DFT results

hybrid DFT (HSE06) gives RbCs2OCl [P4/mbm] an optical absorption threshold at 10 per micron of 5.049 eV, a R at 589 nm of 6.570 %, a RI at 589 nm of 1.688, a k (589 nm) of 0.034, a RI at 193 nm of 1.792 and a k (193 nm) of 0.322.
mBJ gives NaInF2Cl2 [P4/mmm] an optical absorption threshold at 10 per micron of 7.059 eV, a R at 589 nm of 3.080 %, a RI at 589 nm of 1.426, a k (589 nm) of 0.000, a RI at 193 nm of 1.650 and a k (193 nm) of 0.046.
MS0 predicts that IrNaO6Rb2 [Fm-3m] has an optical absorption threshold at 10 per micron of 1.440 eV, a R at 589 nm of 55.14 %, a RI at 589 nm of 2.720, a k (589 nm) of 3.227, a RI at 193 nm of 2.229 and a k (193 nm) of 0.262.
TASK gives AlBrO4Sb2 [P4/mmm] an optical absorption threshold at 10 per micron of 4.102 eV, a R at 589 nm of 15.49 %, a RI at 589 nm of 2.298, a k (589 nm) of 0.000, a RI at 193 nm of 2.978 and a k (193 nm) of 1.959.
MN15 predicts that CaMg2NP [P4/mmm] has an optical absorption threshold at 10 per micron of 3.258 eV, a R at 589 nm of 21.37 %, a RI at 589 nm of 2.720, a k (589 nm) of 0.000, a RI at 193 nm of 2.970 and a k (193 nm) of 1.963.
DD-r2SCANH gives ClLuSe [F-43m] an optical absorption threshold at 10 per micron of 4.571 eV, a R at 589 nm of 15.97 %, a RI at 589 nm of 2.331, a k (589 nm) of 0.000, a RI at 193 nm of 3.023 and a k (193 nm) of 1.610.
DFT (r2SCAN) gives ClSeY [F-43m] an optical absorption threshold at 10 per micron of 3.530 eV, a R at 589 nm of 18.70 %, a RI at 589 nm of 2.524, a k (589 nm) of 0.000, a RI at 193 nm of 1.520 and a k (193 nm) of 1.350.
DFT (r2SCAN) gives Mg5O6Zn [P-6m2] an optical absorption threshold at 10 per micron of 5.043 eV, a R at 589 nm of 7.380 %, a RI at 589 nm of 1.746, a k (589 nm) of 0.000, a RI at 193 nm of 1.865 and a k (193 nm) of 0.312.
DFT (r2SCAN) predicts that Mg4O6SnZn [P-3m1] has an optical absorption threshold at 10 per micron of 1.021 eV, a R at 589 nm of 9.307 %, a RI at 589 nm of 1.706, a k (589 nm) of 0.449, a RI at 193 nm of 2.062 and a k (193 nm) of 0.591.
DFT (r2SCAN) gives Bi2Li2PbSr [P-3m1] an optical absorption threshold at 10 per micron of 0.921 eV, a R at 589 nm of 59.90 %, a RI at 589 nm of 4.250, a k (589 nm) of 3.851, a RI at 193 nm of 1.008 and a k (193 nm) of 1.817.
DFT (r2SCAN) gives CdSe2Sn [Pmmn] an optical absorption threshold at 10 per micron of 1.464 eV, a R at 589 nm of 45.04 %, a RI at 589 nm of 3.960, a RI at 193 nm of 1.638 and a k (193 nm) of 2.007.
mBJ predicts that AlMg2NbO6 [Fm-3m] has an optical absorption threshold at 10 per micron of 4.983 eV, a R at 589 nm of 11.09 %, a RI at 589 nm of 1.998, a k (589 nm) of 0.000, a RI at 193 nm of 1.371 and a k (193 nm) of 0.991.
DSH predicts that lead bismuth oxyiodide [I4mm] has an optical absorption threshold at 10 per micron of 3.579 eV, a R at 589 nm of 19.04 %, a RI at 589 nm of 2.549, a k (589 nm) of 0.000, a RI at 193 nm of 2.572 and a k (193 nm) of 1.876.
hybrid DFT (HSE06) gives RbK2OCl [P4/mbm] an optical absorption threshold at 10 per micron of 5.164 eV, a R at 589 nm of 6.097 %, a RI at 589 nm of 1.656, a k (589 nm) of 0.010, a RI at 193 nm of 1.737 and a k (193 nm) of 0.234.
DFT-PBEsol gives Rb2NaAlCl6 [Fm-3m] an optical absorption threshold at 10 per micron of 5.962 eV, a R at 589 nm of 8.219 %, a RI at 589 nm of 1.804, a k (589 nm) of 0.000, a RI at 193 nm of 2.209 and a k (193 nm) of 0.166.
DFT-PBEsol predicts that LiSrP [P63/mmc] (on the lattice of LiSrAs) has an optical absorption threshold at 10 per micron of 2.153 eV, a R at 589 nm of 36.71 %, a RI at 589 nm of 4.038, a k (589 nm) of 0.374, a RI at 193 nm of 1.073 and a k (193 nm) of 1.830.